{"formula": "Co3Ni2", "sg": "R-3m", "xc": "N12", "remark": "doubtful: it includes the strain energy of another functional's geometry", "enthalpy of formation [eV/atom]": 0.0}
{"formula": "Ag3Cu2", "sg": "P4/nmm, #129", "xc": "DFT-PBEsol", "calculated band gap Eg [eV]": 0.0}
{"formula": "Ni5Sn7", "sg": "I4mm, #107", "case": "Bi_Sn defect (site 3 of 3), 1 of 21 replaced", "xc": "HSE03", "near-Fermi-level density of states (DOS, window half-width ≈ 0.4 eV) [states/eV per atom]": 0.354}
{"formula": "NbCuSe2", "sg": "P63mc", "case": "neutral Cu interstitial, 32-atom cell", "xc": "MS1", "near-Fermi-level density of states (DOS, window half-width ≈ 0.4 eV) [states/eV per atom]": 0.222}
{"formula": "(110) TiVCoAl surface", "sg": "F-43m, #216", "case": "thickness t = 8.4 Å", "xc": "DFT (LDA)", "workfunction [eV]": 4.6}
{"formula": "(11-20) AlSnO3 surface", "sg": "P-31m, #162", "case": "thickness t = 7.5 Å", "xc": "vdW-DF3-opt2", "remark": "doubtful: a missing or small moment may come from starting with too little spin, or none", "workfunction [eV]": 4.1}
{"formula": "Mg2VI6", "sg": "C2/m, #12", "case": "2D sheet, 1 monolayer", "xc": "rVV10", "maximum atom-resolved spin moment [Bohr magnetons]": 2.741}
{"formula": "Sc4CdGa11", "sg": "P4/mmm, #123", "case": "middle pair", "xc": "DFT-PBEsol", "near-Fermi-level density of states (DOS, window half-width ≈ 0.4 eV) [states/eV per atom]": 0.347, "pair interaction energy E_int (negative values indicate attraction) [eV]": 0.007}
{"formula": "CuTe2Se2", "sg": "C2/c", "xc": "DFT (LDA)", "calculated band gap Eg [eV]": 0.0}
{"formula": "MgCdSTe", "sg": "R3m, #160", "case": "Ag_Cd defect (next to 1 S and 3 Te), 1 of 8 replaced", "xc": "DFT-HSE06", "remark": "doubtful", "calculated maximum bandgap in the neighbourhood of the Fermi energy [eV]": 1.013, "total spin magnetic moment of the cell [Bohr magnetons]": 0.000, "maximum atom-resolved spin moment [Bohr magnetons]": 0.000}
{"formula": "NbSe2", "sg": "P63/mmc, #194", "case": "S_Se defect (site 2 of 2), 1 of 32 replaced", "xc": "DFT (LDA)", "remark": "doubtful: the cells may differ in a second way, such as a distortion that only some of them made, so their differences needn't come from the stated change", "near-Fermi-level density of states (DOS, window half-width ≈ 0.4 eV) [states/eV per atom]": 0.615}
{"formula": "PtNi3", "sg": "Cmmm, #65", "case": "Ni_Pt (q = 0) defect, supercell size: 32 atoms", "xc": "DFT-PBEsol", "near-Fermi-level density of states (DOS, window half-width ≈ 0.4 eV) [states/eV per atom]": 1.506, "DOS spin polarization near EF [%]": -55.98, "total spin magnetic moment of the cell [Bohr magnetons]": 19.47, "maximum atom-resolved spin moment [Bohr magnetons]": 0.739}